ωB97X-D3(BJ) predicts that the activated complex in the gas-phase protolytic reaction between MoO2Cl2 and HCOOH that yields MoO2(HCOO)Cl and HCl (on the singlet potential energy surface) has a length of the forming H–Cl bond of 1.37 angstrom and a forming-bond H-Cl Mayer BO of 0.77.